PET-OMAD-S (machine-learned potential) predicts that TaNbCN in R3m has an energy difference ΔE with respect to the Pm phase of -56.26 meV/atom.
GFN1-xTB (tight binding) gives zinc-blende SiGe in F-43m an energy difference ΔE with respect to the Pm phase of 14.79 meV/atom.